DFT results

crystal	system	functional	remark	electronic density of states near the Fermi level (within about 0.2 eV) [states/eV per atom]
half-Heusler LiInSn	(110) surface, 11.8 Å film	DFT (PBE)	doubtful	0.104